According to r²SCAN, InSnY2 (Amm2) has an electron-phonon coupling constant λ of 0.378 and an electron mean free path (EMFP) at 300 K of 5.828 nm.